Calculations on LaPd3B [Pm-3m] (on the lattice of EuPd3B) with DFT (PBEsol) yield a density of states within about 0.2 eV of the Fermi level of 0.895 states/eV per atom.

With DFT (PBEsol), we obtain for Zr3TaIn2C2 [P3m1] a density of states within about 0.2 eV of the Fermi level of 0.347 states/eV per atom, a shear modulus (Hill average) of 87.90 GPa, a Young's modulus (Hill average) of 217.5 GPa, an elastic constant C11 of 249.3 GPa, an elastic constant C12 of 61.04 GPa and an elastic constant C13 of 95.49 GPa.

Calculations on TaAlF5 [Immm] with DFT (LDA) (remark: doubtful: a missing or small moment may come from starting with too little spin, or none) yield a density of states within about 0.2 eV of the Fermi level of 1.502 states/eV per atom.

Calculations on Pt2AgIn4 [R-3m] (on the lattice of Ni2AgIn4) with DFT (LDA) yield a density of states within about 0.2 eV of the Fermi level of 0.381 states/eV per atom.